Simulation summary

Formula  Symmetry  Case  Method  Calculated band gap [eV]
BaCaMnO4  Fmm2  -  hybrid DFT (HSE06)  2.01
Ga6As3P2Sb  Cm  +3% uniaxial strain along [001]  r2SCAN+D3(BJ)  0.21
CdMg2S2Te  Cmc2_1, No. 36  -  CAM-B3LYP  5.74
Pd4Te3SeBr8  Cm  on the lattice of Pd4Te3SeI8  HSE06+D3(BJ)  1.33